As measured, Bi2O3 (β, tetragonal, P-421c) has a band gap of 2.58 eV. Calculations on α-Bi2O3 with B3LYP yield a calculated Eg (direct) of 4.12 eV. Experimentally, CdCs2Ge3S8 (P212121) has a band gap of 3.38 eV (orthorhombic). With G₀W₀@r²SCAN, we obtain for CdCs2Ge3S8 (P212121) (at the r2SCAN+rVV10 geometry) a calculated Eg (direct) of 4.10 eV. When CuI (F-43m) is measured, the band gap is 2.95 eV (sphalerite, 298 K, direct). With r²SCANh, we obtain for γ-CuI (F-43m) (on the r2SCAN+rVV10 structure) a calculated Eg (direct) of 2.53 eV. With LDA, we obtain for LuNaS2 (R-3m) a calculated Eg (direct) of 2.92 eV.